When an M-phase (P21/c) HfO2 (001) film with 6 layers of metal ions and vacuum on both sides (2x1 cell, bare film, Y-doped at 1 Hf sites with 1 interstitial H, cell area 53 Å², dopants in the 2nd cation layer) is calculated with r2SCAN on r2SCAN+rVV10 geometries (remark: not checked against measurements; includes a move of the H to the surface), the E_sol (bixbyite Y2O3 and H2O consumed, monoclinic HfO2 released) is -0.778 eV per Y and the doping-induced shift of the dopant-side vacuum level relative to the far-side vacuum level is -1.02 eV. We ran one-shot HSE06 on r2SCAN+rVV10 orbitals and geometries on an antipolar Pbca Hf0.5Zr0.5O2 (001) slab in vacuum (6 cation layers) (hkl in the 10.0 × 5.2 × 5.1 Å setting, alternating-plane Hf/Zr ordering, unpassivated, 2 Y-substituted Hf sites and 1 O vacancy per 53 Å² cell, dopants in the second cation layer) (remark: not checked against measurements; includes a lasting rearrangement of the host) and found that its dopant solution energy (bixbyite Y2O3 consumed, monoclinic HfO2 formed) is -0.277 eV per Y.